crystal & system & method & remark & r(O–O) [Å] & maximum harmonic wavenumber ν̃_max of the defect atoms, host held fixed [cm^-1] & mean q_Bader of that O [e] \\
\hline
O_i in a-In-Ga-Zn-O (In:Ga:Zn = 2:1:3) & charge 0, as a peroxide ion, with O bonded to In at 2.16 Å, In at 2.25 Å, In at 2.29 Å, and O bonded to Zn at 2.07 Å, Zn at 2.10 Å & r²SCAN & a learned potential made the glass & 1.472 & 906 & -0.71 \\